First-principles data

Compound  Case  Method  Remark  Result
cyclo-[C(C(CH)(CH3))CHCHC(CH3)(O)CHCH] on Ru(10-11)  -  RPBE//rev-vdW-DF2  the same calculation in rev-vdW-DF2 missed its lab check  formation energy relative to CH4(g), H2O(g) and H2(g) 11.36 eV
CH3CH2CHC adsorbed on Rh(111)  -  RPBE//rev-vdW-DF2  the same calculation in rev-vdW-DF2 missed its lab check  E_form using CH4 gas and H2 gas as references 3.87 eV
Hf(HI)(NH) on the Hf/N-terminated (100) surface of HfN  -  rev-vdW-DF2  this method missed its lab check; the program warned about an electronic state; some starts fell apart, so it may be short-lived  formation energy ΔEf with respect to solid hafnium and gaseous HI, NH3 and H2 -0.98 eV
BN(CH3)2 on Mo(110)  -  RPBE//rev-vdW-DF2  the same calculation in rev-vdW-DF2 missed its lab check  E_f (vs. BH3(g), NH3(g), CH4(g), H2(g)) 0.41 eV
oxygen vacancy (V_O) close to the interface between amorphous ZrO2 and amorphous Al2O3  4.2 Å into the amorphous ZrO2 from interface 1, site bonded to 3 Zr, EF at the VBM of amorphous ZrO2, vs. O2 molecules  r2SCAN  one site in one model; not checked against measurements  E_f (q = +1) 2.83 eV; E_f (q = 0) 6.42 eV; E_f (q = -1) 10.32 eV
atomic H coadsorbed with 6.8 preadsorbed CN per nm² on Ir(111)  simulation cell of 1.03 nm² in the surface plane  rev-vdW-DF2  this method missed its lab check on clean surfaces; the layer rearranges into a higher form than its reference, and a lower one may exist; the search may have missed a lower arrangement of the layer  formation energy relative to H2(g) -0.19 eV; shift in adsorption energy vs. the clean surface (positive if weaker) 0.31 eV
SiH2I* on Si-terminated tetragonal MoSi2(112) with O* preadsorbed at 12.1 nm⁻²  simulation cell of 1.24 nm² in the surface plane  rev-vdW-DF2  this method missed its lab check on clean surfaces; the surface itself rearranges; the layer has a lower arrangement that the search missed; may include a further rebuilding of the surface  formation energy relative to SiH4(g), HI(g) and H2(g) -1.19 eV; shift in adsorption energy vs. the clean surface (positive if weaker) 0.52 eV
one F atom replacing one O atom in a-InGaZnO4  O site originally coordinated by two Ga (1.85, 1.86 Å) and one Zn (2.11 Å), Fermi level at the CBM, referenced to ½F2 and ½O2  DD-PBE0  a learned potential made the glass; not checked against measurements; one site in one model  E_f (q = +1) -0.70 eV
Al(N(CH3)2)Cp adsorbed on Al-terminated Al3Ta(110)  -  RPBE//rev-vdW-DF2  the same calculation in rev-vdW-DF2 missed its lab check  formation energy ΔEf with respect to solid aluminum and gaseous CH4, NH3 and H2 7.94 eV
CH2C adsorbed on the (111) facet of NiSi2 with Si as the terminating layer  -  r2SCAN+rVV10//rev-vdW-DF2  the same calculation in rev-vdW-DF2 missed its lab check  E_form using CH4 gas and H2 gas as references 3.12 eV
fluorine interstitial defect in amorphous In-Ga-Zn oxide of metal composition In:Ga:Zn = 4:1:1  fluoride when the charge is -1, F bridging Zn, Zn and In at 2.01, 2.15 and 2.26 Å respectively, Fermi level at the CB minimum, μ_F taken from ½F2  r2SCAN  a learned potential made the glass; not checked against measurements; one site in one model  E_f (q = -1) -3.12 eV
interstitial O in non-crystalline Ga-Zn oxide of metal ratio Ga:Zn = 5:1  relative to (1/2)O2 with EF at the CB minimum, site whose relaxed q = 0 state is a peroxy group, bonds in Å: first O to Ga 1.88 and Zn 2.33, second O to Ga 1.96 and Zn 2.05  r2SCAN  a learned potential made the glass; not checked against measurements, and a related check on crystals missed; a single hole may be bound too weakly; one site in one model  E_f (q = -1) 0.47 eV
O vacancy near the interface of Hf0.5Zr0.5O2/SiO2 on Si(001)  2.3 Å into the amorphous SiO2 from interface 3, the second interface of SiO2 with Hf0.5Zr0.5O2, at a site bonded to 2 Si, Fermi level at the VBM of Si, against O2 molecules  r2SCAN  one site in one model; includes a wider rearrangement of the stack; not converged with the cell's size; not checked against measurements  E_f (q = +2) 6.60 eV
CH3C(C)(CH2)NH2 adsorbed on the Mo/N-terminated (001) surface of β-Mo2N  -  RPBE//rev-vdW-DF2  the same calculation in rev-vdW-DF2 missed its lab check  formation energy relative to CH4(g), NH3(g) and H2(g) 4.12 eV
chlorine interstitial defect in amorphous In-Ga-Zn oxide of metal composition In:Ga:Zn = 4:2:3  site that at charge -1 holds Cl as chloride bridging one Zn cation at 2.39 Å and two In cations at 2.78 and 2.82 Å, Fermi energy at the conduction band bottom, half of one Cl2 molecule as reference  DD-PBE0  a learned potential made the glass; not checked against measurements; one site in one model  E_f (q = -1) -1.70 eV
RhCp(CO) adsorbed on Si-terminated MnP-type RhSi(011) (axes b < a < c)  -  RPBE//rev-vdW-DF2  the same calculation in rev-vdW-DF2 missed its lab check  formation energy ΔEf with respect to solid rhodium and gaseous CH4, H2O and H2 7.56 eV
O vacancy occupied by a single H atom in amorphous In-Ga-Zn-O (In:Ga:Zn = 1:4:1)  mean over sites, Fermi level at the conduction band minimum, against ½O2 and ½H2  DD-PBE0  a learned potential made the glass; not checked against measurements  E_f (q = +1) 4.12 eV
O-site N in amorphous In-Zn mixed oxide ([In]:[Zn] = 5:1)  on a threefold O site with In neighbors at 2.04, 2.07 and 2.11 Å in the pristine host, Fermi energy at the conduction band edge, with respect to ½N2 and ½O2  HSE06 (relaxed in HSE06)  a learned potential made the glass; not checked against measurements, and a related check on crystals missed; one site in one model  E_f (q = +1) 4.64 eV; E_f (q = 0) 4.71 eV; E_f (q = -1) 4.80 eV
O-site F in amorphous Ga-Zn mixed oxide ([Ga]:[Zn] = 2:1)  on a fourfold O site with Ga (1.85, 2.03 Å) and Zn (2.12, 2.15 Å) neighbors in the pristine host, Fermi energy at the conduction band edge, with respect to ½F2 and ½O2  HISS  a learned potential made the glass; not checked against measurements; one site in one model; includes a lasting rearrangement of the glass  E_f (q = -1) 0.37 eV
Al(N(CH3)2)2 adsorbed on Al-terminated γ-TiAl(110)  -  rev-vdW-DF2  this method missed its lab check  formation energy ΔEf with respect to solid aluminum and gaseous CH4, NH3 and H2 1.00 eV
cyclo[C(CH2)CCHCHCH] adsorbed on Si-terminated ZrSi2(021) (axes c < a < b)  -  rev-vdW-DF2  this method missed its lab check  E_form using CH4 gas and H2 gas as references 5.56 eV
TaH2(NH2)Cp2 adsorbed on N-terminated ε-TaN(10-11)  -  rev-vdW-DF2  this method missed its lab check  formation energy ΔEf with respect to solid tantalum and gaseous CH4, NH3 and H2 6.35 eV
near-interface H interstitial in SiO2/Si(110)  1.5 Å into the Si from interface 1, bonded to 2 Si at charge +1, bonded to 1 Si at charge -1, Fermi level at the VBM of Si, against H2 molecules  HISS  one site in one model; not checked against measurements  E_f (q = +1) 0.15 eV; E_f (q = 0) 1.67 eV
O vacancy occupied by a single H atom in amorphous In-Ga-Zn-O (In:Ga:Zn = 2:1:1)  mean over 3 sites with 1 In + 1 Ga + 1 Zn around the site, Fermi level at the conduction band minimum, against ½O2 and ½H2  HSE06  a learned potential made the glass; not checked against measurements  E_f (q = +1) 2.85 eV